With PBEsol on r2SCAN+rVV10 geometries, we obtain for a polar o-phase (Pca21) Hf$_{0.5}$Zr$_{0.5}$O$_2$ (101) film with 8 layers of metal ions and vacuum on both sides (polar axis along c, alternating Hf and Zr planes, 4 H$_2$O adsorbed on each surface and 1 H⁺ transferred from the positive to the negative surface per 37 Å² cell) (remark: not checked against measurements; the bare film is only metastable) a change in total energy per cell when the adsorbate-free film takes up H$_2$O (negative if stabilizing) of -11.127 eV.
With r2SCAN on r2SCAN+rVV10 geometries, we obtain for a polar o-phase (Pca21) HfO$_2$ (011) film with 8 layers of metal ions and vacuum on both sides (bulk polarization along c, 1×2 supercell, OH⁻ on the positive termination and H⁺ on the negative one, each at a coverage of 1 per 74 Å² cell) (remark: not checked against measurements; includes the effect of the field from its faces' net charge; the bare film is only metastable) a ΔE$_{rxn}$ per pair of charges added to the faces (clean-slab reference, H$_2$O consumed, exothermic if negative) of -3.462 eV.
Calculations on a free-standing (0001) film of 6 cation layers cut from wurtzite (P63mc) AlN (2×2 cell, with 4 × (NH2⁻ added on the positive face and H⁺ added on the negative face) per 33 Å² cell) with r2SCAN+rVV10 (remark: not checked against measurements; unsure, as the film's gap is nearly or fully closed in r2SCAN+rVV10; includes the effect of the field from its faces' net charge; the bare film is only metastable) yield a ΔE$_{rxn}$ per pair of charges added to the faces (clean-slab reference, NH$_3$ consumed, exothermic if negative) of -3.139 eV.
Calculations on a polar o-phase (Pca21) ZrO$_2$ (100) film with 6 layers of metal ions and vacuum on both sides (polar axis [001], NH occupying surface O sites at a coverage of 1 per 26 Å² on each face) with HSE06 on r2SCAN+rVV10 geometries (remark: not checked against measurements; the bare film is only metastable) yield a reaction energy relative to the bare film per O replaced by NH, with NH$_3$ consumed and H$_2$O released (negative if favorable) of 1.069 eV.